First-principles data

compound & system & functional & aluminum–nitrogen separation along the bond to the leaving group [angstrom] & absolute value of the imaginary frequency [cm^-1] \\
\hline
transition structure of the aqueous acid hydrolysis (H3O⁺) of Al-N in the Al(OH)F(H2O)-NHAl(OH)2(H2O) model cluster of AlN & 3 further explicit waters, etchant at 1 mol/L, hydrolysis; at this point: Al-N breaks and H transfer & B3LYP-D4/C-PCM & 2.878 & 177 \\